Simulation summary

Calculations on a surface Mo atom (bonded to 10 Mo, and to 3 C of the adsorbate; level with the adsorbate-free surface's top heavy atom) beside intact adsorbed RuCp2 on pristine Mo(110) (adsorbate coverage of 0.89 per nm²) with RPBE ΔSCF on r²SCAN+rVV10 geometries (remark: its lab check passed, but had no case like this; partly dissociated, with a bond stretched by over 18%) yield a Mo 3d5/2 core-level binding energy (CLBE, Fermi-level reference, aligned to one measured peak) of 227.69 eV and a Mo 3d5/2 chemical shift referenced to the substrate's own Mo 3d5/2 line of -0.20 eV.

Calculations on the gas-phase ligand-exchange reaction RhHCl2 + SiH4 → RhH2Cl + SiH3Cl with transition-state theory with Eckart tunneling on CCSD(T)//ωB97X-D3(BJ) (remark: not checked against measurements; a large T1 diagnostic; the pair may lose H2 instead; needs a change of spin, so may be far slower; a path in another spin may be far faster; its basis overbinds saddles with such heavy atoms, so the barrier is probably too low) yield a log10 of the HPL rate coefficient (cm³ molecule⁻¹ s⁻¹) on the triplet PES at 100 °C of -23.2, a log10 of the HPL rate coefficient (cm³ molecule⁻¹ s⁻¹) on the triplet PES at 200 °C of -21.1, a log10 of the HPL rate coefficient (cm³ molecule⁻¹ s⁻¹) on the triplet PES at 300 °C of -19.7 and a log10 of the HPL rate coefficient (cm³ molecule⁻¹ s⁻¹) on the triplet PES at 400 °C of -18.7.

Calculations on a surface Mg atom (bonded to 4 O, and to 2 F of the adsorbate; level with the adsorbate-free surface's top heavy atom) beside the adsorbed product of the step WF6 → WF5* + F* on MgO(100) (clean surface) (adsorbate coverage of 0.71 per nm²) with PBEsol ΔSCF on r²SCAN+rVV10 geometries (remark: its lab check passed, but had no case like this; its calibration, in a metal, may not carry over; the product may have lower forms) yield a Mg 2p3/2 core-level binding energy (CLBE, from the surface's pre-adsorption vacuum level, aligned to one measured peak) of 53.64 eV.

Calculations on the etch step *Ga + *SbH2 + HF(g) → *Ga-F + SbH3(g) (HF turning SbH2 into SbH3; once the site has reacted with 2 HF) on GaSb(110) at zero adsorbate coverage (1.58 nm² surface cell) with r²SCAN+rVV10 (remark: not checked against measurements; a better way to the gas may need less; a higher saddle may lie on the way; the reference surface relaxed to a lower form) yield an Ea,overall (largest rise from any state to a later one, incl. desorption) of 1.61 eV.

With r²SCAN+rVV10, we obtain for a surface Pt atom (bonded to 9 Pt, and to Co of the adsorbate; level with the adsorbate-free surface's top heavy atom) beside the adsorbed product of the step CoCp(CO)2 → Co(C5H5)(CO)* + CO* on pristine Pt(111) (adsorbate coverage of 0.94 per nm²) (remark: not fully relaxed in its magnetic state; the product may have lower forms) a minimum bond distance r_min(Pt–Pt) of 2.73 Å, a max. Pt-Pt bond distance of 2.91 Å and a Pt–Co(ads) bond length of 2.49 Å.

Calculations on a single B atom inserted into amorphous Ru50Ta50 (in one cell, at the most stable site, with nearby atoms Ru 2.11, Ru 2.14, Ru 2.19, Ru 2.31, Ta 2.37, Ta 2.46, Ta 2.55, Ta 2.80 Å away, without zero-point energy) with RPBE on rescaled r²SCAN geometries (remark: not checked against measurements; a learned potential made the glass) yield an Es at the most stable site per atom (α-rhombohedral B reference) of -1.30 eV.

With HSE06 ΔSCF on r²SCAN+rVV10 geometries, we obtain for a Cl atom (bonded to Hf of the surface; accepting an H bond from N) of reacted Cl2 (split into Cl (on Hf) and Cl (on N)) on aminated m-HfO2(001) with 3.8 bridging NH2/nm² and 3.8 bridging OH/nm² (adsorbate coverage of 0.95 per nm²) (remark: not checked against measurements; the surface is metastable, as it has a lower form; other products may be lower) a chemical shift ΔEb of the chlorine 2p3/2 binding energy relative to chlorine bonded to chlorine in Cl2 vapour of -5.73 eV.

Calculations on Li on Al's site next to Zn on Al's site in wurtzite AlN (P63mc) (charge 0, spin 3/2, about Cs symmetry, nucleus: Al with 4 N at 1.87 to 1.89 Å, 1.89 Å from the atom with the most spin, mean of 2 alike, the lower in isotropic coupling's size of 2 such) with HSE06 (remark: the isotropic part lacks core polarization) yield an isotropic ²⁷Al HFCC of -8.85 MHz and a b(²⁷Al) = (A∥ − A_iso)/2 of 0.36 MHz.

Calculations on the manganese interstitial in macedonite (lead titanium oxide) with r²SCAN yield a minimum Mn–O interatomic distance in charge state +3 of 1.86 Å, a minimum Mn–O interatomic distance in charge state +2 of 1.87 Å and a minimum Mn–O interatomic distance in charge state +1 of 1.89 Å.

Calculations on the gas-phase dissociative electron attachment e⁻ + Se(NH2)(NHtBu) → Se(NH2)⁻ + NHtBu with B2GP-PLYP-D3(BJ)//ωB97X-D3(BJ) (remark: not checked against measurements) yield a thermodynamic threshold (T = 0 K) of 0.86 eV.

Calculations on Nb adatom on suspended single-layer 1H-MoS2 with a single Re_Mo substitution with RPBE on r²SCAN+rVV10 geometries (remark: the same calculation in r2SCAN+rVV10 missed its lab check; a lower state that displaces an atom of the sheet isn't counted) yield an Eb at the lowest-energy site, relative to the free atom (positive = bound) of 4.15 eV and an energy change from an adatom on the pristine sheet to the most stable site of -1.99 eV.

With RPBE, we obtain for Al substituting for Ni at the Σ3 (111)[1-10] symmetric tilt grain boundary in fluorite NiSi2 (one solute atom per 0.88 nm²) (remark: not checked against measurements; a lower, rearranged form isn't counted) a ΔW_sep per solute atom (Rice-Wang), solute at the most stable site of either fracture surface, negative for embrittlement of 0.72 eV.

Calculations on the reaction O-H* + Ti(OEt)4 → O-Ti(OEt)3* + EtOH (first ligand exchange) on (101) face of α-cristobalite (SiO2) bearing 4.9 single silanols (≡Si–OH) per square nanometre (1.63 nm² supercell) with HSE06-D3(BJ)//r²SCAN+rVV10 (remark: not checked against measurements) yield an initial-state adsorption energy ΔE_ads (negative if energetically favourable) of -1.54 eV, a ΔE from infinitely separated reactants to infinitely separated products of -1.02 eV, an energy of reaction ΔEr at the most favourable site studied (reactants and products both separated) of -1.25 eV, a ΔE (separated reactants → adsorbed products, before desorption) of -1.66 eV and a gaseous product desorption energy of 0.64 eV.

With RPBE on rescaled r²SCAN geometries, we obtain for a single C atom inserted into amorphous Ir45Ta55 (one cell, lowest-energy site, Ta neighbor distances 2.16, 2.17, 2.17, 2.18, 2.21, 2.22 Å, no zero-point correction) (remark: not checked against measurements; a learned potential made the glass) an E_sol per atom at the most stable site, diamond reference of -1.69 eV.

With r²SCAN, we obtain for an O atom (bonded to 3 Ga; 2.29 Å from the defect) at interstitial H (charge +1; as a hydroxyl; nearest metals Ga at 2.4 Å, Ga at 2.4 Å, Ga at 2.8 Å, Zn at 2.9 Å and Ga at 3.0 Å) in amorphous phase of In-Ga-Zn-O with 1:4:1 cation stoichiometry (remark: such values missed their lab check; a learned potential made the glass) a ¹⁷O C_Q of 4.92 MHz and a quadrupole asymmetry parameter η of 0.86.

With r²SCAN, we obtain for a Si dangling bond back-bonded to three N atoms near the interface of Si3N4 on the polar faces of GaN (1.0 Å into the amorphous Si3N4 from interface 2, the N face, (000-1), of GaN against Si3N4, total charge 0, reaction: Si• + HF → Si-F + H) (remark: one path at one site in one model; not checked against measurements) an asymptotic reaction energy (separated reactants to separated products) of -0.77 eV.

With rev-vdW-DF2, we obtain for W_3/m-ZrO2(-111) (clean surface) (most stable structure located, not reacted with the substrate) (remark: the same calculation in r2SCAN+rVV10 missed its lab check; rests on an intact structure that is metastable against reacting with the surface) an island binding energy per atom with respect to well-separated adatoms (> 0 if bound) of 2.18 eV, an energy to remove one atom from the cluster as an isolated adatom of 3.43 eV, an excess energy per atom relative to the bulk metal of 3.46 eV and a binding energy per atom relative to free atoms (positive = bound) of 5.27 eV.

Calculations on the etch step (*N)SiF3 + HF(g) → *NH + SiF4(g) (HF breaking the last Si-N back bond; once the site has reacted with 2 HF; the site also has a dative bond to *NH2) on β-Si3N4(10-10) with NH2 and NH coverages of 4.5 and 4.5 nm⁻² (1.32 nm² surface cell) with transition-state theory on HSE06-D3(BJ)//r²SCAN+rVV10 (remark: r2SCAN+rVV10 missed its lab check on barriers) yield a log10 reaction rate (s⁻¹ per free site, from gas, 1 Torr, 250 °C) of -2.3, a log10 reaction rate (s⁻¹ per free site, from gas, 1 Torr, 600 °C) of -0.5, a log10(k/s⁻¹) for barrier crossing from the adsorbed state at 25 °C of -7.5, a log10(k/s⁻¹) for barrier crossing from the adsorbed state at 250 °C of 1.0 and a log10(k/s⁻¹) for barrier crossing from the adsorbed state at 600 °C of 5.6.

Calculations on an O vacancy with added N near the interface of amorphous HfO2 on amorphous SiO2 (1.2 Å into the amorphous HfO2 from interface 1) with HISS (remark: one site in one model; a metastable level in HSE06; a nearby site is lower; a lower state of another sort isn't counted; includes a wider rearrangement of the stack; an unsure charge correction; the same calculation in HSE06 missed its lab check) yield a (+4/+3) charge transition level above the VBM of amorphous HfO2 of 2.18 eV.

Calculations on a surface O atom (bonded to H and 3 Zn; level with the adsorbate-free surface's top heavy atom) beside reacted HCl (split into Cl (on Zn) and H (on O)) on pristine wurtzite ZnO(10-10) (adsorbate coverage of 0.75 per nm²) with PBEsol ΔSCF on r²SCAN+rVV10 geometries (remark: its lab check passed, but had no case like this; other products may be lower) yield an O 1s core-level binding energy (CLBE, from the surface's pre-adsorption vacuum level, aligned to one measured peak) of 537.56 eV and an O 1s chemical shift referenced to the substrate's own O 1s line of 1.94 eV.

With ωB97M-V/SMD//B3LYP-D4, we obtain for the aqueous reaction Si(OH)3-OH + HF (Si-O bond cleavage) (1 M etchant, 6 more waters treated explicitly, associative channel) (remark: this method missed its lab check; in ωB97M-V/SMD it lies below a neighboring minimum, so is no barrier from that side) a TS2 free energy referenced to the free reactants (H-transfer step, T = 25 °C) of 29.2 kJ mol⁻¹.

Calculations on the complex formed by antisite silicon on the carbon sublattice and the nitrogen interstitial in 4H-carborundum (4H polytype, charge +1, C1 symmetry, local vibrational mode: the highest of 5) with r²SCAN yield a harmonic ¹⁴N → ¹⁵N isotope shift for the defect N atom of -29.8 cm-1 and a Δω_harm (²⁸Si→³⁰Si at defect Si) of -2.0 cm-1.

With transition-state theory on HSE06-D3(BJ) on r²SCAN+rVV10 geometries, we obtain for one Ne atom on free-standing graphene with a single C vacancy (remark: not checked against measurements; a lower path may be missing; rough, by a factor of ten or more; no tunnelling) a log10 of the crossing frequency in s⁻¹ through a single pore from the gas at 1 bar, 25 °C of -113.3 and a log10 of the crossing frequency in s⁻¹ through a single pore from the gas at 1 bar, 400 °C of -46.8.

With r²SCAN+rVV10, we obtain for Sn(NMe2)4 adsorbed on Ge(100)-(2×1), with one H on each dimer atom (molecular adsorbate, areal density 0.78 nm⁻²) (remark: at best metastable, as a reacted form is lower in r2SCAN+rVV10) an energy cost of deforming the surface to its adsorbed geometry of 0.01 eV, an E_def(adsorbate) of 0.02 eV, an adsorbate-slab interaction energy, excluding deformation energies of -0.73 eV and a nonlocal correlation contribution to the adsorption energy (dispersion) of -0.57 eV.